First-principles data

[r2SCAN meta-GGA] BaB2Se6 (Cmce): E_f = -0.70 eV per atom
[r2SCAN meta-GGA] Sr4Hf3SnO12 (P-1): E_f = -3.37 eV per atom
[r2SCAN meta-GGA] pyrite-type ZnS2: E_f = -0.51 eV per atom
[r2SCAN meta-GGA] BaSnTeO6 (P312): E_f = -1.96 eV per atom